Simulation summary

| Compound | Symmetry | Theory | Theoretical minimum direct energy gap [eV] |
|---|---|---|---|
| RhPTe | P2_13, No. 198 | HSE06 hybrid DFT | 1.68 |